DFT results

Calculations on C5Si4Ta [R3m, rhombohedral] with LDA yield a heat of formation of -0.09 eV per atom.

With PET-MAD-S 1.6 (machine-learned potential), we obtain for Cu2FN [P-4m2, tetragonal] a heat of formation of -0.23 eV per atom.

With r²SCAN, we obtain for aluminum niobate [P2_1/c, monoclinic] (remark: doubtful: it includes the strain energy of another functional's geometry) a heat of formation of -2.90 eV per atom.

With r²SCAN, we obtain for Al2Re [P-3m1, trigonal] (remark: doubtful: it includes the strain energy of another functional's geometry) a heat of formation of -0.20 eV per atom.

Calculations on Ta2Cr2CN3 [C2/m] with GGA-PBEsol yield a heat of formation of -0.73 eV per atom.

With r²SCAN+D3(BJ), we obtain for Zn3S2Te [I-4m2] a heat of formation of -0.81 eV per atom.

Calculations on Co9FeMn2 [P4/mmm, tetragonal] with r²SCAN+rVV10 (remark: doubtful: it includes the strain energy of another functional's geometry) yield a heat of formation of -0.01 eV per atom.

With GGA-PBEsol, we obtain for BaO6Sc2Sn [R32, rhombohedral] a heat of formation of -2.77 eV per atom.